Calculated properties

When GaN:Te (P63mc, [Te] = 1.2×10²¹ cm⁻³, 2.78% of N sites) (non-SOC calculation, ordered array of neutral impurities, host at its undoped r2SCAN lattice constants) is calculated with LAK on r²SCAN geometries (remark: not checked against measurements), the free electrons per dopant is 1. When β-Ga2O3 (space group C2/m) doped with 6.3×10²⁰ cm⁻³ Hf substituting for 1.67% of the Ga (dopants: neutral and periodic, site neighbors: 6 O, lattice: undoped r2SCAN, SOC: off) is calculated with r²SCAN (remark: not checked against measurements), the free electrons per dopant is 1. We ran LAK on r²SCAN geometries on ZnO (P63mc) with F on 1.39% of the O sites (5.9×10²⁰ cm⁻³) (periodic array of neutral dopants, at the undoped r2SCAN lattice, no spin-orbit coupling) (remark: not checked against measurements) and found that its free electrons per dopant is 1. When InGaZnO4 (R3m) with La on 25% of the Zn sites (3.1×10²¹ cm⁻³) (crystal with Ga and Zn in separate layers, periodic array of neutral dopants, at the undoped r2SCAN lattice, no spin-orbit coupling) is calculated with LAK on r²SCAN geometries (remark: not checked against measurements), the free electrons per dopant is 1. We ran TASK on r²SCAN geometries on SiGe (F-43m) with Bi replacing 0.926% of the Ge atoms (2.2×10²⁰ cm⁻³) (ordered alloy, periodically repeated neutral dopants, lattice constants fixed at the undoped r2SCAN values, no SOC) (remark: not checked against measurements) and found that its free electrons per dopant is 1. We ran r²SCAN on 3C-SiC (F-43m) with Sb on 6.25% of the Si sites (3.0×10²¹ cm⁻³) (periodic array of neutral dopants, at the undoped r2SCAN lattice, no spin-orbit coupling) (remark: not checked against measurements) and found that its free electrons per dopant is 1. When InAs (F-43m) with Ge replacing 3.12% of the In atoms (5.6×10²⁰ cm⁻³) (periodic impurity array (q = 0), undoped r2SCAN+rVV10 latt. params., w/o SOC) is calculated with r²SCAN (remark: not checked against measurements), the free electrons per dopant is 1. We ran HSE06 on r²SCAN geometries on zinc-blende SiC (3C, F-43m) with 3.7% Bi substitution on the C sublattice (1.8×10²¹ dopants/cm³) (non-SOC calculation, ordered array of neutral impurities, host at its undoped r2SCAN lattice constants) (remark: not checked against measurements) and found that its free electrons per dopant is 1 and its calculated band gap of the pristine host is 2.224 eV. When ZnO (P63mc) with Ti on 2.78% of the Zn sites (1.2×10²¹ cm⁻³) (periodic array of neutral dopants, at the undoped r2SCAN lattice, no spin-orbit coupling) is calculated with TASK on r²SCAN geometries (remark: not checked against measurements; one dopant per cell can't show mixed charge states; dopant states pin the Fermi level, so the carrier count is an estimate), the free electrons per dopant is 1.68. When β-phase Ga2O3 (C2/m) at a doping level of 1.6×10²¹ cm⁻³ (Ta substituting for 4.17% of the Ga atoms) (dopants: neutral and periodic, site neighbors: 6 O, lattice: undoped r2SCAN, SOC: off) is calculated with r²SCAN (remark: not checked against measurements; one dopant per cell can't show mixed charge states), the free electrons per dopant is 1. We ran HSE06 on r²SCAN geometries on SnO2 (P42/mnm) with As on 4.17% of the Sn sites (1.1×10²¹ cm⁻³) (periodic array of neutral dopants, at the undoped r2SCAN lattice, no spin-orbit coupling) (remark: not checked against measurements) and found that its free electrons per dopant is 1 and its calculated band gap of the pristine host is 2.828 eV. When β-phase Ga2O3 (C2/m) at a doping level of 1.6×10²¹ cm⁻³ (Sn substituting for 4.17% of the Ga atoms) (charge-neutral periodic doping, site bonded to 6 oxygen atoms, cell fixed to the undoped r2SCAN lattice, dopant site symmetry m, no spin-orbit interaction) is calculated with LAK on r²SCAN geometries (remark: not checked against measurements), the free electrons per dopant is 1. When β-Ga2O3 (space group C2/m) doped with 9.5×10²⁰ cm⁻³ Cl substituting for 1.67% of the O (periodic array of neutral dopants, site beside 3 Ga (1 of them tetrahedral), at the undoped r2SCAN lattice, no spin-orbit coupling) is calculated with LAK on r²SCAN geometries (remark: not checked against measurements), the free electrons per dopant is 1. When As-substituted 3C-SiC (F-43m, 1.56% of the Si sublattice, dopant concentration 7.6×10²⁰ cm⁻³) (non-SOC calculation, ordered array of neutral impurities, host at its undoped r2SCAN lattice constants) is calculated with TASK on r²SCAN geometries (remark: not checked against measurements), the free electrons per dopant is 1. When crystalline germanium (Fd-3m) with 2.0×10²⁰ cm⁻³ of bismuth impurities occupying 0.463% of the lattice sites (periodic charge-neutral doping, pristine r2SCAN lattice constants, SOC not included, using the L-valley conduction band edge) is calculated with LAK on r²SCAN geometries (remark: not checked against measurements), the free electrons per dopant is 1. We ran TASK on r²SCAN geometries on H-substituted ZnO (P63mc, O-site dopant fraction 2.08%, dopant density 8.8×10²⁰ cm⁻³) (neutral impurities periodically arranged on sites of 3m symmetry, undoped crystal's r2SCAN cell dimensions, no spin-orbit interaction) (remark: not checked against measurements; another form is close in energy, and other methods may prefer it) and found that its free electrons per dopant is 1.